{"formula": "α-cristobalite SiO₂ (101) with a trimethylsiloxy grafting density of 2.4 nm⁻² and a surface OH density of 2.4 nm⁻²", "case": "surface O atom (bonded to Si, and to Hf of the adsorbate; 3.3 Å below the adsorbate-free surface's top heavy atom) beside the adsorbed product of the step O-H* + HfCl4 → O-HfCl3* + HCl, adsorbate coverage of 0.61 per nm²", "xc": "r2SCAN on r2SCAN+rVV10 geometries", "remark": "one of several forms of this termination; the product may have lower forms", "Bader charge of O (ground state) [e]": -1.40, "Bader charge of O (with the core hole, counting its charge) [e]": -0.81}
{"formula": "hydroxylated monoclinic HfO₂ (1̄11) facet with 2.3 terminal OH and 2.3 μ-OH groups per nm²", "case": "surface O atom (bonded to Mo of the adsorbate; accepting an H bond from O; 1.4 Å above the adsorbate-free surface's top heavy atom) beside the adsorbed product of the step O-H* + MoF6 → O-MoF5* + HF, adsorbate coverage of 0.76 per nm²", "xc": "r2SCAN on r2SCAN+rVV10 geometries", "remark": "the product may have lower forms", "Bader charge of O (ground state) [e]": -0.73}
{"formula": "HfZrO4", "sg": "Pc", "case": "Ga on Hf's site next to a vacancy of O, polar orthorhombic phase, Hf and Zr in alternate (001) planes, charge -1, on the O site with 2 Hf at 2.04 to 2.14 Å and 1 Zr at 2.17 Å", "xc": "r2SCAN", "Bader charge of O (one atom 2.4 Å from the defect's centre) [e]": -1.31, "Bader charge of O (one atom 2.5 Å from the defect's centre) [e]": -1.31, "Bader charge of Hf (one atom 2.6 Å from the defect's centre) [e]": 2.56, "Bader charge of O (mean over 3 atoms 2.7 Å from the defect's centre) [e]": -1.32, "Bader charge of Zr (one atom 2.8 Å from the defect's centre) [e]": 2.61, "Bader charge of O (one atom 2.9 Å from the defect's centre) [e]": -1.34}
{"formula": "m-ZrO₂", "case": "As at the O position (AsO), net charge +1, at the O lattice position having 3 Zr atoms 2.05 to 2.16 Å away", "xc": "r2SCAN", "Bader charge of O (one atom 2.2 Å from the defect's centre) [e]": -1.27, "Bader charge of Zr (mean over 2 atoms 2.4 Å from the defect's centre) [e]": 2.49, "Bader charge of Zr (one atom 2.5 Å from the defect's centre) [e]": 2.58, "Bader charge of O (one atom 2.7 Å from the defect's centre, the lower in value of 2 sorts there) [e]": -1.37, "Bader charge of O (mean over 2 atoms 2.7 Å from the defect's centre, the higher in value of 2 sorts there) [e]": -1.30, "Bader charge of O (one atom 2.8 Å from the defect's centre) [e]": -1.32}
{"formula": "hydroxylated α-Al2O3(0001), with 15.3 bridging OH per nm²", "case": "surface O atom (bonded to H and 2 Al, and to Si of the adsorbate; donating 2 H bonds to O; 0.1 Å above the adsorbate-free surface's top heavy atom) beside intact adsorbed SiH2, coverage 0.73 per nm²", "xc": "r2SCAN on r2SCAN+rVV10 geometries", "Bader charge of O (ground state) [e]": -1.58, "Bader charge of O (with the core hole, counting its charge) [e]": -1.00}
{"formula": "monoclinic Ga₂O₃", "case": "C-H pair (C_O–Hᵢ), charge +1, on the O site with 3 Ga at 1.84 to 1.94 Å, atom: O with 1 H at 1.05 Å, 3 Ga at 1.91 to 2.13 Å and 1 O at 2.48 Å, 1.0 Å from the defect", "xc": "r2SCAN", "Bader charge of O (ground state) [e]": -1.33, "change in the Bader charge of O (from the perfect crystal) [e]": -0.03}
{"formula": "sinoite (Si₂N₂O)", "case": "N-O pair (NO–ON), net charge -2 e", "xc": "r2SCAN", "Bader charge of O (one atom 0.8 Å from the defect's centre) [e]": -1.62, "Bader charge of Si (one atom 1.3 Å from the defect's centre) [e]": 2.61, "Bader charge of Si (one atom 1.7 Å from the defect's centre) [e]": 2.07, "Bader charge of Si (one atom 2.4 Å from the defect's centre) [e]": 3.13, "Bader charge of N (one atom 2.4 Å from the defect's centre) [e]": -2.28, "Bader charge of N (one atom 2.5 Å from the defect's centre) [e]": -2.29}
{"formula": "clean NiSi(010) (Pnma setting, b the shortest axis)", "case": "O atom (bonded to C, and to Si of the surface; O-C 1.27 Å, O-surface Si 1.78 Å) of intact adsorbed W(CO)6, adsorbate coverage of 0.89 per nm²", "xc": "r2SCAN on r2SCAN+rVV10 geometries", "remark": "the thin slab distorts; the surface is metastable, as it has a lower form; a bond of the surface opens", "Bader charge of O (ground state) [e]": -1.39, "Bader charge of O (with the core hole, counting its charge) [e]": -0.86, "adsorbate's gain of Bader electrons with the core hole (which overstates the charge transfer)": 0.70}
{"formula": "B4 ZnO", "case": "Sb at the Zn position (SbZn), charge +3, atom: O with 1 Sb at 1.93 Å and 3 Zn at 2.08 to 2.16 Å, 1.9 Å from the defect", "xc": "r2SCAN", "Bader charge of O (ground state) [e]": -1.25, "change in the Bader charge of O (from the perfect crystal) [e]": 0.02}
{"formula": "uncovered (111) face of platinum", "case": "O atom (in Cl2MoO; bonded to Mo) of the adsorbed product of the step MoO2Cl2 → MoOCl2* + O*, adsorbate coverage of 0.94 per nm²", "xc": "r2SCAN on r2SCAN+rVV10 geometries", "remark": "the program warned about the relaxation's electronic state; the product may have lower forms", "Bader charge of O (ground state) [e]": -0.72, "Bader charge of O (with the core hole, counting its charge) [e]": -0.54, "adsorbate's gain of Bader electrons with the core hole (which overstates the charge transfer)": 0.89}
{"formula": "rhombohedral AlLaO₃", "case": "Mg at the Al position (MgAl), net charge -1 e", "xc": "r2SCAN", "Bader charge of O (mean over 6 atoms 2.0 Å from the defect's centre) [e]": -1.52, "Bader charge of La (mean over 2 atoms 3.2 Å from the defect's centre) [e]": 2.14, "Bader charge of La (mean over 6 atoms 3.3 Å from the defect's centre) [e]": 2.14, "Bader charge of Al (mean over 2 atoms 3.8 Å from the defect's centre) [e]": 2.51}
{"formula": "rock-salt MgO", "case": "B at the Mg position (BMg), charge -1, atom: O with 1 B at 1.36 Å and 5 Mg at 2.20 to 2.23 Å, 1.4 Å from the defect", "xc": "r2SCAN", "Bader charge of O (ground state) [e]": -1.78, "change in the Bader charge of O (from the perfect crystal) [e]": -0.11}
{"formula": "pristine CoSi₂(111) terminated by a complete Si–Co–Si triple layer", "case": "O atom (in OS; bonded to S, and to Si of the surface) of reacted SOCl2 (split into OS (on Co and Si) and 2 × Cl (on Co and Si)), adsorbate coverage of 0.91 per nm²", "xc": "r2SCAN on r2SCAN+rVV10 geometries", "remark": "other products may be lower", "Bader charge of O (ground state) [e]": -1.27, "Bader charge of O (with the core hole, counting its charge) [e]": -0.82, "adsorbate's gain of Bader electrons with the core hole (which overstates the charge transfer)": 0.73}
{"formula": "ZnGaInO₄", "sg": "P2/m", "case": "Al-Al pair (AlGa–AlGa), host with row-type Ga–Zn order, defect in charge state q = 0", "xc": "r2SCAN", "Bader charge of O (one atom 0.8 Å from the defect's centre) [e]": -1.56, "Bader charge of O (mean over 2 atoms 2.4 Å from the defect's centre) [e]": -1.44, "Bader charge of O (mean over 2 atoms 2.5 Å from the defect's centre) [e]": -1.41, "Bader charge of O (mean over 2 atoms 2.6 Å from the defect's centre) [e]": -1.37, "Bader charge of Zn (one atom 2.7 Å from the defect's centre) [e]": 1.32, "Bader charge of O (mean over 2 atoms 3.3 Å from the defect's centre) [e]": -1.43}
{"formula": "bare Mo(110)", "case": "O atom (bonded to H and C, and to Mo of the surface) of intact adsorbed acetic acid, coverage 0.89 per nm²", "xc": "r2SCAN on r2SCAN+rVV10 geometries", "Bader charge of O (ground state) [e]": -1.22, "Bader charge of O (with the core hole, counting its charge) [e]": -0.81, "adsorbate's gain of Bader electrons with the core hole (which overstates the charge transfer)": 0.56}